Pca2_1 ZrO₂ (001) slab in vacuum (2 cation layers), polar direction c, 27 Å² surface cell with 1 H⁺ attached to the negative face and 1 OH⁻ to the positive face by one-shot HSE06 on r2SCAN+rVV10 orbitals and geometries (remark: not checked against measurements; it may have no barrier to the lower form; sensitive to the arrangement of H; only metastable; the k-mesh can miss a band edge) -> ionisation energy (polarization's positive face) 7.50 eV, ionisation energy (polarization's negative face) 7.20 eV, electron affinity (polarization's positive face) 2.30 eV, electron affinity (polarization's negative face) 2.01 eV, calculated band gap (counting any surface states) 5.2 eV
isolated slab with 6 metal-atom layers built from bulk P42/nmc Hf₀.₅Zr₀.₅O₂ in the (110) orientation, indices based on a 3.6 × 3.6 × 5.2 Å unit cell, layered Hf/Zr ordering, 1 adsorbed HCl per face, 26 Å² surface cell by r2SCAN+rVV10 (remark: not checked against measurements; it may have no barrier to the lower form; sensitive to the arrangement of H; only metastable; the k-mesh can miss a band edge) -> ionisation energy (mean of both faces) 7.21 eV, electron affinity (mean of both faces) 3.08 eV, calculated band gap (counting any surface states) 4.1 eV
free-standing (201) slab of antipolar orthorhombic (Pbca) HfO₂ with 5 cation layers, 10.0 x 5.2 x 5.0 Å reference cell for hkl, uncovered surfaces by r2SCAN+rVV10 (remark: not checked against measurements; it may have no barrier to the lower form; only metastable; the k-mesh can miss a band edge) -> ionisation energy (face with the higher vacuum level) 6.27 eV, ionisation energy (face with the lower vacuum level) 5.94 eV, electron affinity (face with the higher vacuum level) 2.49 eV, electron affinity (face with the lower vacuum level) 2.16 eV, calculated band gap (counting any surface states) 3.8 eV
a free-standing (112) film of 6 cation layers cut from anatase (I41/amd) TiO2, with 1 × (O replaced by 2 Cl) on each face per 29 Å² cell by HSE06 on r2SCAN+rVV10 geometries (remark: not checked against measurements; the k-mesh can miss a band edge) -> ionisation energy (mean of both faces) 8.63 eV, electron affinity (mean of both faces) 5.62 eV, calculated band gap (counting any surface states) 3.0 eV